CH₂CCHCCH on Al/Ni-terminated NiAl(110); r2SCAN+rVV10//rev-vdW-DF2 (remark: the same calculation in rev-vdW-DF2 missed its lab check on binding energies); harmonic Gibbs free energy of adsorption at 10 Pa and 200 °C: -1.92 eV; harmonic Gibbs free energy of adsorption at 10 Pa and 300 °C: -1.60 eV; harmonic Gibbs free energy of adsorption at 10 Pa and 400 °C: -1.29 eV